First-principles data

GaCu2BSe4 (I-4, no. 82); PBEsol; conduction-band effective mass 0.10 m_e
VCuCdO4 (Cm, no. 8); r2SCAN+D3(BJ); net spin moment 0.17 Bohr magnetons per atom
PbSn3Rh2 (Fmm2, no. 42); r2SCAN; softest optical mode frequency at q = 0 (negative if unstable) 81.47 cm-1
Mg2SrS3 (P-3m1, no. 164); PBEsol; C13 41.51 GPa; C33 127.0 GPa; C44 45.87 GPa; ν_VRH 0.248; v_L (polycrystal) 6.213 km/s; transverse wave speed c_T in a polycrystalline solid 3.598 km/s
SnAu4Cu (C2/m, no. 12); PBEsol; bulk modulus K 132 GPa
KCsSe (P4_2/mmc, no. 131); PBEsol; static dielectric constant ε_0 7.8
InKCl3 (R3, no. 146); PBEsol; average high-frequency dielectric constant 3.542; n_∞ (orientational average) 1.882
Sb2CrO2Se3 (I4/mmm); SevenNet-0 (machine-learned potential); Hill shear modulus 23.43 GPa; modulus of elasticity (Hill average) 62.25 GPa; C11 106.5 GPa; C12 52.40 GPa; C13 30.62 GPa; C33 106.2 GPa
InIrTiSr (F-43m, no. 216); PET-OMat-S (machine-learned potential); volume 20.1 A^3/atom
Ag3PdTi4 (P4/mmm, no. 123); PBEsol; C33 188.0 GPa; C44 78.91 GPa; ν_VRH 0.355; v_L (polycrystal) 4.926 km/s; transverse wave speed c_T in a polycrystalline solid 2.334 km/s; elastic-constant Debye temperature T_D 310.7 K
Sn2Co2Ge (P-3m1, no. 164), on the lattice of Co2Al2Ge; LDA; density of states within about 0.2 eV of the Fermi energy 0.340 states/eV per atom
Sc3MgAg2 (P4/mmm); HSE06; density of states within about 0.2 eV of the Fermi energy 0.591 states/eV per atom; Hill shear modulus 34.60 GPa; modulus of elasticity (Hill average) 88.43 GPa; C11 104.3 GPa; C12 54.37 GPa; C13 54.88 GPa
Co3RuY2 (R-3m, no. 166); PBEsol; E_form -0.21 eV per atom
AuLaSb2 (P4/nmm, no. 129); PBEsol (remark: without LO-TO splitting); ω_max(Γ) 158 cm-1
ScGe2SbSe2S3 (Cm, no. 8); r2SCAN+rVV10 (remark: doubtful: the cell and its end members may not have kept one structure); alloy formation enthalpy from the Cm parent compounds ScGe2SbSe5 and ScGe2SbS5 5.708 meV per atom
NbTaCN (R3m, no. 160); r2SCAN-L; density of states within about 0.2 eV of the Fermi energy 0.287 states/eV per atom; mean Fermi speed 7.608 10⁵ m/s